DFT results

Task: estimate the r2SCAN+rVV10 with HSE06 band edges result for H$_\text{i}$ in 3R-WS$_2$.
Answer: emission FWHM at 300 K for hole capture in charge state 0 0.19 eV

Q: What does r2SCAN with HSE06 band edges give for Tl on Li's site in Li5TlO4 (space group P42/nmc) (site 8f at 0.12 0.88 0.25) (remark: further charges may be stable)?
A: The emission FWHM at 300 K for hole capture in charge state +1 is 0.53 eV.

Q: What does r2SCAN+rVV10 with HSE06 band edges give for Zr on Dy's site in Cs3Tb2DyS6 (space group C2/m) (remark: further charges may be stable)?
A: The emission FWHM at 300 K for hole capture in charge state 0 is 0.34 eV.

Q: What does HSE06 give for V$_\text{Ga}$ in luzonite Ga$_3$AlAs$_4$ (space group P$\bar{4}$3m)?
A: The PL FWHM (300 K, electron capture, initial charge -1) is 0.27 eV.

Task: estimate the r2SCAN+rVV10 with HSE06 band edges result for Ni$_\text{Cd}$ in HgCd$_2$Se$_2$S (space group Cmc2$_1$).
Answer: PL FWHM (300 K, electron capture, initial charge +1) 0.27 eV

Q: What does r2SCAN with HSE06 band edges give for Cr$_\text{Zr}$ in CaZrV$_2$O$_8$ (space group I$\bar{4}$m2)?
A: The PL FWHM (300 K, electron capture, initial charge 0) is 0.70 eV.

Task: estimate the r2SCAN with HSE06 band edges result for Dy on Sr's site in Sr2DyNbO6 (space group P21/c) (remark: further charges may be stable).
Answer: emission FWHM at 300 K for hole capture in charge state 0 0.66 eV

Task: estimate the r2SCAN with HSE06 band edges result for Zr vacancy in Sr6CaZr(BO3)6 (space group R-3).
Answer: PL FWHM (300 K, electron capture, initial charge -3) 0.80 eV

Q: What does r2SCAN with HSE06 band edges give for S$_\text{O}$ in coesite (SiO$_2$) (Wyckoff position 8f (0.21, 0.46, 0.98))?
A: The PL FWHM (300 K, electron capture, initial charge +1) is 0.78 eV.

Q: What does r2SCAN with HSE06 band edges give for Cl$_\text{O}$ in CaAu$_2$O$_4$ (space group I4$_1$/a)?
A: The emission FWHM at 300 K for hole capture in charge state 0 is 0.49 eV.

Task: estimate the r2SCAN with HSE06 band edges result for V$_\text{K}$ in KBePO$_4$ (space group Pna2$_1$) (remark: further charges may be stable).
Answer: PL FWHM (300 K, electron capture, initial charge 0) 0.89 eV

Q: What does r2SCAN with HSE06 band edges give for V$_\text{Ca}$ in Ca$_3$In$_2$Si$_3$O$_{12}$ (space group Ia$\bar{3}$d) (remark: further charges may be stable)?
A: The PL FWHM (300 K, electron capture, initial charge -1) is 0.75 eV.

Q: What does r2SCAN with HSE06 band edges give for Sb on Te's site in Ba4Nb2TeO12 (space group R3m)?
A: The PL FWHM (300 K, electron capture, initial charge 0) is 0.64 eV.

Task: estimate the r2SCAN with HSE06 band edges result for V$_\text{O}$ in andalusite-type Al$_2$GeO$_5$ (4g site at (0.07, 0.14, 0)) (remark: further charges may be stable; The perfect crystal gains by a distortion that a defect or a carrier set off in another calculation, so it is probably unstable at 0 K, and these numbers are for the undistorted form).
Answer: PL FWHM (300 K, electron capture, initial charge +1) 0.81 eV

Task: estimate the r2SCAN+rVV10 with HSE06 band edges result for H$_\text{i}$ in Cs$_2$Rb$_3$Br$_5$ (space group C2/m).
Answer: emission FWHM at 300 K for hole capture in charge state -1 0.54 eV

Task: estimate the r2SCAN with HSE06 band edges result for Sn$_\text{Zn}$ in Zn$_2$SnSiAs$_4$ (space group I$\bar{4}$) (on the 2a site, fractional coordinates 0, 0, 0).
Answer: emission FWHM at 300 K for hole capture in charge state +1 0.24 eV

Task: estimate the r2SCAN+rVV10 with HSE06 band edges result for F on S's site in PdGeSeS2 (space group C2/m) (site 4i at 0.13 0 0.96).
Answer: emission FWHM at 300 K for hole capture in charge state 0 0.42 eV

Q: What does r2SCAN with HSE06 band edges give for Cl$_\text{i}$ in PbFCl-type SrClF (remark: further charges may be stable)?
A: The PL FWHM (300 K, electron capture, initial charge 0) is 0.90 eV.

Q: What does r2SCAN with HSE06 band edges give for F$_\text{O}$ in TiO$_2$(B) (space group C2/m) (crystallographic site 4i, (x, y, z) = (0.13, 0, 0.5)) (remark: further charges may be stable)?
A: The emission FWHM at 300 K for hole capture in charge state 0 is 0.62 eV.

Task: estimate the r2SCAN with HSE06 band edges result for V$_\text{O}$ in wollastonite-type CaGeO$_3$ (crystallographic site 2i, (x, y, z) = (0.26, 0.32, 0.27)) (remark: further charges may be stable).
Answer: PL FWHM (300 K, electron capture, initial charge +2) 0.86 eV

Q: What does r2SCAN with HSE06 band edges give for W$_\text{Sb}$ in Sr$_3$Al$_3$Ge$_2$SbO$_{14}$ (space group P321)?
A: The emission FWHM at 300 K for hole capture in charge state 0 is 0.77 eV.

Task: estimate the r2SCAN with HSE06 band edges result for Lu$_\text{Ba}$ in Ba$_3$Lu$_4$O$_9$ (space group R32) (on the 3a site, fractional coordinates 0, 0, 0) (remark: The perfect crystal gains by a distortion that a defect or a carrier set off in another calculation, so it is probably unstable at 0 K, and these numbers are for the undistorted form; From another starting structure this defect rearranged the whole cell, so a lower form exists, its energies are upper limits, and its levels may be wrong).
Answer: emission FWHM at 300 K for hole capture in charge state 0 0.44 eV

Q: What does r2SCAN with HSE06 band edges give for Zn$_\text{i}$ in brannerite-type ZnV$_2$O$_6$ (space group C2/m) (remark: further charges may be stable)?
A: The emission FWHM at 300 K for hole capture in charge state +1 is 0.49 eV.

Task: estimate the r2SCAN with HSE06 band edges result for Zr$_\text{La}$ in LaVO$_4$ (space group P2$_1$/c) (remark: further charges may be stable).
Answer: emission FWHM at 300 K for hole capture in charge state 0 0.71 eV